DFT results

| Formula | Space group | Theory | Formation energy from the elements [eV per atom] | measured |
|---|---|---|---|---|
| GaAsO3 | P63mc, no. 186 | r²SCAN | -1.55 | - |
| LaTe2 | P21/c | r²SCAN | -1.63 | - |
| Cs2RbCl3F12 | C2/m | HSE06 | -1.38 | - |
| Y3Zn6Ga5 | Immm, no. 71 | r²SCAN | -0.51 | - |
| ZrBeZn | P63/mmc | r²SCAN | -0.26 | - |
| RbAg2VS4 | Ama2, no. 40 | r2SCAN+rVV10 | -0.79 | - |
| Li2Mo3Ir15 | Cmcm, no. 63 | PBEsol | -0.23 | - |
| Cs2VOF5 | I4mm, no. 107 | r²SCAN | -3.08 | - |
| GeP2 | I-42m | r2SCAN+rVV10 | 0.01 | - |
| Rb2HfO3 | Cmcm, no. 63 | r²SCAN | -2.70 | - |
| NiPo2Cl | R-3m, no. 166 | r²SCAN | -0.37 | - |
| scheelite-type SrMoO4 | I41/a, no. 88 | rev-vdW-DF2 | -2.72 | formation enthalpy = -369.8 kcal/mol, or -2.673 eV/atom (298 K) |
| BaPtSe6 | R-3, no. 148 | PBE | -0.63 | - |
| Li7Hg | Pm-3, no. 200 | PBEsol | -0.13 | - |
| ThZnGa | P-6m2, no. 187 | r²SCAN | -0.54 | - |
| BaZnSi | P63/mmc, no. 194 | r2SCAN+rVV10 | -0.47 | - |
| AsSeCl | P21/c, no. 14 | r2SCAN+D4 | -0.45 | - |
| BaCaMgN2 | P3m1 | PBEsol | -0.64 | - |
| Sc2HfZr4Ir3 | P4/mbm, no. 127 | r²SCAN | -0.68 | - |
| BaGa2I4 | I4/mmm, no. 139 | r2SCAN+rVV10 | -0.98 | - |
| AgMgAuO4 | Imma, no. 74 | r²SCAN | -0.85 | - |
| HfSn2S6 | P-31m | r2SCAN+rVV10 | -0.88 | - |
| CsBe2(BO3)F2 | R32, no. 155 | r²SCAN | -3.04 | - |
| TbNi2CuSi6 | P4/nmm, no. 129 | r²SCAN | -0.41 | - |